Computed values

crystal & symmetry & case & theory & remark & result \\
\hline
CHNH2 adsorbed on Al-terminated NiAl(100) & - & - & rev-vdW-DF2 & - & net Bader charge on the adsorbate -1.50 e; work function change on adsorption (one adsorbate per 1.0 nm²) -0.53 eV; highest harmonic wavenumber of the adsorbate 3315 cm-1 \\
interstitial H near the interface of HfO2 on Si(001) & - & 0.2 Å into the Si from interface 1, the upper (001) face of Si against HfO2, bonded to 1 O at charge +1, bonded to 2 Hf at charge -1 & HSE06 & one site in one model; its rebonding leaves an atom further out short of a bond; its depth differs with its charge; this method missed its lab check & effective correlation energy U (charge 0) -2.54 eV \\
amorphous SiO$_2$ surface with 4.1 fluorine atoms per square nanometer & - & etch step (*O)SiF3 + HF(g) + H2O(g) → *OH + H2O(g) + SiF4(g) (HF breaking the last Si-O back bond, with H2O as the proton's relay; once the site has reacted with 2 HF), at the Si that starts bonded to F at 1.56, F at 1.57, F at 1.57 and O at 1.60 Å, whose 1.60 Å bond breaks, 1.45 nm² cell & RPBE//r2SCAN+rVV10 & r2SCAN+rVV10 missed its lab check on barriers; a higher saddle may lie on the way; one patch of a glass that a learned potential made; one site of one small amorphous model; the saddle covers only part of the step; the saddle may be that of another motion; the surface is metastable, as it has a lower form & activation barrier (from the adsorbed state) 1.59 eV; transition-state energy (relative to the separated reactants) 1.04 eV; reverse barrier (from the adsorbed products) 1.13 eV; overall barrier (largest rise from any state to a later one, desorption included) 1.59 eV \\
reaction Si(OH)$_3$-Si(SiH$_3$)$_3$ + HF (Si-Si cleavage, aqueous, Si cluster model) & - & 3 further explicit waters, etchant at 1 mol/L, associative path & ωB97M-V/SMD//B3LYP-D4 & this method missed its lab check & gas-phase electronic part of the Gibbs energy barrier at 25 °C 8.4 kJ/mol; continuum solvation part of the Gibbs energy barrier at 25 °C -23.3 kJ/mol; zero-point part of the Gibbs energy barrier at 25 °C 12.8 kJ/mol; thermal enthalpy part of the Gibbs energy barrier at 25 °C -2.4 kJ/mol; entropic (-TΔS) part of the Gibbs energy barrier at 25 °C 56.5 kJ/mol \\
sapphire (Al$_2$O$_3$) & - & H-Ca pair (H$_{i}$–Ca$_{Al}$), charge 0 & r²SCAN & such values missed their lab check, which had only other elements & initial-state Al 2p binding-energy shift from the perfect crystal (mean over 2 atoms 2.0 Å from the defect's centre) 0.12 eV; initial-state Al 2p binding-energy shift from the perfect crystal (one atom 2.7 Å from the defect's centre) 0.29 eV; initial-state Al 2p binding-energy shift from the perfect crystal (one atom 3.8 Å from the defect's centre) 0.09 eV \\
Au$_2$Ca & Imma & (010) top surface, current along [100], single crystal with fully diffuse surfaces & r2SCAN + a Boltzmann size-effect model & not checked against measurements; its bulk resistivity comes from a calculation that missed its lab check & square-wire resistivity at 295 K (5 nm wide) 28.6 μΩ cm; square-wire resistivity at 295 K (10 nm wide) 19.3 μΩ cm; square-wire resistivity at 295 K (20 nm wide) 14.4 μΩ cm \\
single Ga atom on freestanding monolayer 1H-WSe$_2$ with an O_Se substitutional defect in the upper face & - & - & rev-vdW-DF2 on r2SCAN+rVV10 geometries & the same calculation in r2SCAN+rVV10 missed its lab check & binding energy (at its deepest site, against the free atom, positive if bound) 1.21 eV; energy relative to the free atom (at the transition state for passing through) 2.75 eV; energy relative to an adatom on the pristine sheet (at its deepest site) -0.25 eV; energy relative to an adatom on the pristine sheet (at the transition state for passing through) 3.71 eV \\
reactant complex of the gas-phase protolysis TaH2Cp2(OH) + H2O → TaHCp2(OH)2 + H2 & - & singlet & PW6B95-D3(BJ)//ωB97X-D3(BJ) & not checked against measurements & enthalpy at 298 K relative to the separated reactants -41.5 kJ/mol \\
amorphous In-Ga-Zn oxide (In:Ga:Zn = 1:3:2) & - & O atom (neighbours Ga at 1.80 Å (which has 5 O), Zn at 2.00 Å (5 O), In at 2.12 Å (5 O); 3.04 Å from the defect) at an O vacancy (charge +2; the missing O was bonded to 2 Ga and 1 Zn; nearest metals Ga at 1.9 Å, Zn at 2.1 Å, Ga at 2.6 Å, Ga at 3.2 Å and Zn at 3.3 Å) & r2SCAN with a full core hole & such values missed their lab check; a learned potential made the glass & shift of the onset of the O K-edge absorption (relative to the same atom without the defect) -1.05 eV; shift of the centroid of the O K-edge absorption (relative to the same atom without the defect) 0.05 eV \\
gas-phase oxygen transfer Ir(Me-amd)(CO) + N2O → IrO(Me-amd)(CO) + N2 & - & Me-amd: N,N'-dimethylacetamidinate & ωB97X-D3(BJ) & - & Hirshfeld charge on the Ir in the first reactant 0.06 e; N-O distance (reacting bond in the second reactant) 1.18 Å; N-O Mayer bond order (reacting bond in the second reactant) 1.74; Hirshfeld charge on the N at the reaction site in the second reactant 0.22 e \\
hydrogen-terminated silicon (110) with one Si-H bond per top-layer atom & - & etch step H2O2(g) → H2O (near the surface, with no covalent bond to it) + O (on the site's own Si and its neighbour Si), with the surface's Si-Si parted (the first reaction of H2O2 near the Si-Si back bond of (*Si)(*SiH)2SiF), 1.25 nm² cell & HSE06-D3(BJ)//r2SCAN+rVV10 with a ωB97M-V cluster correction & not checked against measurements & adsorption energy before reaction (negative if bound) -0.27 eV; reaction energy (from the separated reactants to the product) -5.25 eV \\
reaction Ru(CH2CHCHCH2)(PhEt)* → Ru(CH2CHCHCH2)* + PhEt* on Ru(10-11) & - & PhEt: ethylbenzene & harmonic transition-state theory on optB88-vdW//rev-vdW-DF2 & the same calculation in rev-vdW-DF2 missed its lab check on barriers; an adsorbate's ring lies on the surface, and has nearly left its metal & log10 of the forward rate constant in s⁻¹ (200 °C) 10.7; log10 of the forward rate constant in s⁻¹ (300 °C) 11.0; log10 of the forward rate constant in s⁻¹ (400 °C) 11.2 \\